crystal; symmetry; system; theory; remark; mean Fermi velocity [×10⁵ m/s]
MoSi2-type Hf₂Cu; -; relaxed using the r2SCAN functional; HSE06; -; 5.39
La2Zn5Pb; Cmcm; r2SCAN structure, axes a < c < b; PBEsol; -; 3.83
orthorhombic YPdSn; Pnma; r²SCAN geometry, b < a < c setting; LAK; -; 5.72
C54 TiSi₂; -; r²SCAN geometry, a < b < c setting; PBEsol; -; 6.49
tetragonal Zr₃Al₂; P4₂/mnm; relaxed using the r2SCAN functional; LAK; -; 2.51
hexagonal Mg₃Pd; P6₃/mmc; relaxed using the r2SCAN functional; PBEsol; -; 8.82
orthorhombic PdSn₃; Cmce; r2SCAN-relaxed structure, b < c < a; LAK; -; 7.52
Al4Ca; I4/mmm; r2SCAN structure; HSE06; -; 9.44
tetragonal SrCu₂As₂; I4/mmm; relaxed using the r2SCAN functional; r2SCAN; -; 5.84
cubic Ta₃Ni₂Si; Fd3̄m; relaxed using the r2SCAN functional; r²SCAN + spin-orbit coupling; -; 1.25
ZrGa; I41/amd; r2SCAN structure; PBEsol; -; 3.84
orthorhombic CaAu₂; Imma; r²SCAN geometry, a < b < c setting; HSE06; -; 10.4
tetragonal ZrIn₃; I4/mmm; relaxed using the r2SCAN functional; PBEsol; -; 7.20
orthorhombic SrPdGa₃; Cmcm; structure optimized with r2SCAN, axes chosen so that b > a > c; LAK; -; 7.35
B2 YIn; Pm-3m; r2SCAN structure; r2SCAN; -; 6.48
C15 LuRh₂; -; relaxed using the r2SCAN functional; PBEsol; -; 4.29
YNiGe3; Cmmm; r2SCAN structure, axes a < c < b; r²SCAN + spin-orbit coupling; -; 7.38
D024 ZrPd3; P63/mmc; r2SCAN structure; PBEsol; -; 5.52
tetragonal RbAu₄In₂; I4/mcm; relaxed using the r2SCAN functional; r²SCAN + spin-orbit coupling; -; 8.39
AuTe2I; Pmma; r2SCAN structure, axes b < c < a; r2SCAN; "without dispersion, so weakly bound layers or chains may lie too far apart; its Fermi surface is small, so slight doping could change this greatly"; 3.99
orthorhombic CaPdCd; Pnma; r²SCAN geometry, b < a < c setting; PBEsol; -; 6.86
monoclinic BaZn₂; C2/c; structure relaxed with r2SCAN, axes chosen so that a > b > c; r²SCAN + spin-orbit coupling; in the main functional it relaxed into a higher symmetry; 5.54
tetragonal CoIn₃; P4₂/mnm; relaxed using the r2SCAN functional; HSE06; -; 5.83
tetragonal Nb₃Si₂; P4/mbm; relaxed using the r2SCAN functional; PBEsol; -; 4.02